Simulation summary

According to RPBE, Cu diffusion along the Ru(0001)/N-terminated TiN(111) coincidence interface (domain-matched at 16:13 surface unit cells, 13.9° twist, TiN carrying strains of 0.3% and 0.3%) (remark: the same calculation in r2SCAN missed its lab check; an idealized interface) has a relative stability of substitutional Cu (energy above the lowest-energy Cu state there) of 0.00 eV.
According to DFT-r2SCAN, Cu diffusion along the coincidence interface of Ru(0001) with N-terminated WC-type TaN(0001) (domain-matched at 16:13 surface unit cells, 13.9° twist, TaN carrying strains of 2.2% and 2.2%) (remark: this method missed its lab check; an idealized interface) has a relative stability of substitutional Cu (energy above the lowest-energy Cu state there) of 0.00 eV.